First-principles data

antipolar orthorhombic (Pbca) ZrO2 with Ho on 6.25% of the cation sites and compensating vacancies on 1.56% of the O sites, stress-free, one quasi-random Zr30Ho2O63 cell; GGA-PBEsol (remark: not checked against measurements); shortest cell edge in the pseudocubic setting: 5.038 angstrom; pseudocubic lattice parameter bpc, with apc ≤ bpc ≤ cpc: 5.100 angstrom; longest pseudocubic lattice constant: 5.259 angstrom
amorphous InZnO_x (In/Zn = 1/2), Zn atom (bonded to 3 O; to 4 O without the defect; 1.62 Å from the defect) at an O vacancy (charge 0; the missing O was bonded to 1 In and 2 Zn; nearest metals Zn at 1.6 Å, Zn at 1.6 Å, In at 1.9 Å, Zn at 3.3 Å and Zn at 3.4 Å); r²SCAN (remark: not checked against measurements; a learned potential made the glass; with the core hole its sign may differ); initial-state ΔBE(Zn 1s) vs. the Zn mean in the defect-free film: 1.17 eV; Zn 1s BE shift (initial state only, same atom, defective minus pristine): 1.00 eV
alpha-quartz SiO₂ (P3₂21), phosphorus–vacancy complex (P_Si–V_Si), ground-state configuration in each charge state; DD-r2SCAN (remark: depends on the cell's size; not checked against measurements); relaxation volume in charge state +1 with the Fermi level at the valence band maximum: -16.0 Å3; Ω_rel for q = +1 with EF at the conduction-band minimum: 4.7 Å3
Al (Fm3̄m), Rh randomly substituted for Al, defect-to-lattice-site ratio 12.0:100; GGA-PBEsol; crystal density: 3.91 g/cm³; ΔV/V0 vs. the defect-free crystal with equal site count (uncertainty ≥ 0.5 percentage points): -5.5 %